DFT results

According to rev-vdW-DF2, the reaction Ir(EtCp)(cod)* → Ir(cyclo[CCH2CH2CHCHCH2CH2CH])(EtCp)* + H* on Ir(111) precovered with 3.7 NH per nm² (1.61 nm² cell, cod: 1,5-cyclooctadiene) (remark: this method missed its lab check on clean surfaces' barriers; the search may have missed a lower arrangement of the layer; any barrier to entering the layer is left out) has an apparent activation barrier, referenced to the gas-phase reactant of -0.47 eV. According to RPBE//rev-vdW-DF2, the surface reaction CH3NC(CH3)O* + O* ⟶ CH3C(O)NCH2* + OH* on the Rh(111) slab (remark: not checked against measurements) has a reaction energy E_rxn, non-interacting separate adsorbates of 0.43 eV.